DFT results

Crystal & Symmetry & System & Theory & Result \\
\hline
trigonal InGaAlP$_3$ & P3m1, #156 & at the lattice parameters of InGaAlAs$_3$ & DFT-PBEsol & calculated band gap 0.59 eV \\
CrTiCO & Cm & - & DFT (r2SCAN) & mean density of states in a window of roughly ±0.4 eV centred on E$_F$ 0.601 states/eV per atom \\